formula	space group	functional	result
dichromium carbide	R-3m	r2SCAN	mean Bader charge on chromium atoms 0.82 e; mean Bader charge on carbon atoms -1.63 e
Ga4AgPt3La2	P-4m2	r2SCAN	mean Bader charge on lanthanum atoms 1.65 e; mean Bader charge on platinum atoms -1.42 e; mean Bader charge on silver atoms -0.38 e; mean Bader charge on gallium atoms 0.34 e